Calculated properties

formula & symmetry & system & functional & result \\
\hline
PtAg5 & P-62m, No. 189 & (10-10) facet, 17.0-Å-thick slab & r2SCAN+SOC & average DOS within approximately ±0.2 eV of the Fermi level 0.281 states/eV per atom \\
SrMgPdSi2 & I-4m2, No. 119 & - & DFT (r2SCAN) & average DOS within approximately ±0.2 eV of the Fermi level 0.300 states/eV per atom \\
Ti4TaN4 & I4/m, No. 87 & (100) facet, 13.3-Å-thick slab & GAM & average DOS within approximately ±0.2 eV of the Fermi level 0.508 states/eV per atom \\
AgZn2Ga & R3m & (11-20) surface, 5.8 Å film & hybrid DFT (HSE06) & average DOS within approximately ±0.2 eV of the Fermi level 0.221 states/eV per atom \\
PtGe2 & Fm-3m, No. 225 & (111) facet, 10.4-Å-thick slab & DFT (r2SCAN) & average DOS within approximately ±0.2 eV of the Fermi level 0.367 states/eV per atom \\
ScPdSi & Pnma, No. 62 & (001) facet, 11.2-Å-thick slab & DFT-PBEsol & average DOS within approximately ±0.2 eV of the Fermi level 0.777 states/eV per atom \\
Mn3Fe4 & I4/mmm & - & DFT (r2SCAN) & average DOS within approximately ±0.2 eV of the Fermi level 0.721 states/eV per atom; degree of spin polarisation around E_F 36.66 %; highest spin magnetic moment among all atomic sites 2.753 Bohr magnetons \\
HfZr4C5 & I4/mmm & (110) surface, 9.3 Å film & hybrid DFT (HSE06) & average DOS within approximately ±0.2 eV of the Fermi level 0.103 states/eV per atom \\
Ti4Nb4Ir & I4/mmm, No. 139 & (100) facet, 9.6-Å-thick slab & r2SCAN+SOC & average DOS within approximately ±0.2 eV of the Fermi level 1.057 states/eV per atom \\
Ni2AuCuSn4 & P-3m1, No. 164 & (10-10) facet, 7.0-Å-thick slab & AM05 & average DOS within approximately ±0.2 eV of the Fermi level 0.591 states/eV per atom \\
Sc2Zn2Sn & P4/mbm, No. 127 & (100) facet, 13.6-Å-thick slab & hybrid DFT (HSE06) & average DOS within approximately ±0.2 eV of the Fermi level 0.493 states/eV per atom \\
Ta4CoSi & P4/mcc & (101) surface, 7.7 Å film & hybrid DFT (HSE06) & average DOS within approximately ±0.2 eV of the Fermi level 0.586 states/eV per atom \\
Cs2TlMnCl6 & Fm-3m, No. 225 & - & DFT-PBEsol & average DOS within approximately ±0.2 eV of the Fermi level 0.226 states/eV per atom; degree of spin polarisation around E_F 100 %; isotropic shear modulus μ (Hill approximation) 9.23 GPa; Young's modulus (Voigt–Reuss–Hill average) 24.58 GPa; second-order elastic constant C11 43.67 GPa; second-order elastic constant C12 14.53 GPa \\
Hf3Mn2Ir & P4/mmm & (101) surface, 12.0 Å film & DFT (LDA) & average DOS within approximately ±0.2 eV of the Fermi level 0.649 states/eV per atom; degree of spin polarisation around E_F -16.06 %; highest spin magnetic moment among all atomic sites 3.890 Bohr magnetons \\
MgV4GaC2 & P-6m2, No. 187 & (11-20) facet, 4.4-Å-thick slab & hybrid DFT (HSE06) & average DOS within approximately ±0.2 eV of the Fermi level 0.477 states/eV per atom \\
Ti3Rh & Cmcm & (001) surface, 4.4 Å film & vdW-DF3-opt1 & average DOS within approximately ±0.2 eV of the Fermi level 1.569 states/eV per atom \\